First-principles data

formula, symmetry, case, functional, result
Ce2N2Se, #164, "-3% equibiaxial strain in (0001), other strain components zero", rev-vdW-DF2, calculated minimum vertical band gap 0.933 eV
MgIrCuGa, #216, -, rVV10+SOC, ΔE_f -0.24 eV per atom
TiSn2Se6, #162, -, r²SCAN+D3(BJ), cell volume per atom 25.1 Å³ per atom
CaCuAl, #187, -, r2SCAN, ΔE_f -0.19 eV per atom
Ba2CuO2I, #166, -, PET-OMAD-S (machine-learned potential), isotropic shear modulus μ (Hill approximation) 13.10 GPa; VRH-averaged elastic modulus E 35.50 GPa; C11 65.34 GPa; C12 35.32 GPa; C13 26.47 GPa; C33 60.53 GPa
CoSnSi, #216, lattice parameters set to CoAlSi values, LDA (VWN), net magnetization 0.00 Bohr magnetons per atom
KBiIn2I5Cl, P1, -, HISS, calculated electronic band gap 3.01 eV
PtTiGeSi, #31, -, PBEsol, cell volume per atom 15.7 Å³ per atom